Calculated properties

formula  symmetry  system  theory  remark  result
Mn₃Ru₃Pt₂Ni₂  #99  -  PBEsol  not the ground state  magnetic moment per atom 0.99 μB/atom
Co₂Ga₂Ge  #164  -  r2SCAN  -  unit cell dimension a 3.952 Å; unit-cell edge length c 4.908 Å; D_calc 8.253 g/cm³; ⟨dNN⟩ 2.402 Å
MgScRhPt  #129  -  HSE06  -  mean density of states in a window of roughly ±0.4 eV centred on EF 0.297 states/eV per atom
Ca2MnS3  P-3m1  -  MACE-MPA-0 (machine-learned potential)  not the ground state  enthalpy of formation -1.60 eV per atom
Rb₂CsNbO₄  #121  shear strain of +4.5% between the [001] and [100] directions  GW (G0W0@HSE06)  -  calculated smallest valence-to-conduction band gap at the same k-point 5.655 eV
Tl₂Ni₃Se₄  #69  -  HSE06  doubtful: it includes the strain energy of another functional's geometry  enthalpy of formation -0.48 eV per atom
ZrTa₅C₄  #156  -  PET-OMAD-S (machine-learned potential)  without LO-TO splitting  highest phonon wavenumber at q = 0 (without LO–TO splitting) 669 cm^-1
strontium thioaluminate (SrAl₂S₄)  #97  -  HSE06+BSE  -  binding energy of the lowest zero-momentum exciton 0.461 eV; n_BSE(589 nm) 2.272
GdAuGe  #194  -  PET-OMat-S (machine-learned potential)  -  Hill-averaged shear modulus GH 43.83 GPa; Young's modulus (Voigt–Reuss–Hill average) 110.9 GPa; C11 173.6 GPa; C12 79.12 GPa; C13 41.46 GPa; C33 91.02 GPa
Cd₈Al  #139  -  PBEsol  -  D_calc 8.309 g/cm³; ⟨dNN⟩ 3.053 Å; unit cell dimension a 9.244 Å; unit-cell edge length c 4.333 Å; ⟨d⟩ from the Cd site to its 12 NNs 3.078 Å
Sr₃BiO₆  #148  +1% [0001] uniaxial strain  LDA  -  atomic volume 16.2 Å^3/atom
Mo4Mn5CrFe2  C2/m  -  PBEsol  -  enthalpy of formation -0.08 eV per atom
La₂TaPt₄Si₃  #115  -  PBEsol  -  atomic volume 18.6 Å^3/atom
Ca₂WTiO₆  #12  -  RPA@r2SCAN  -  enthalpy of formation -2.92 eV per atom
ordered Sn₂.₅Si₀.₅C₂  #8  -  SevenNet-0 (machine-learned potential)  without LO-TO splitting  highest phonon wavenumber at q = 0 (without LO–TO splitting) 1110 cm^-1
Ag2BiSbO4  C2  -  r2SCAN  doubtful: two programs disagree under PBEsol  atomic volume 17.2 Å^3/atom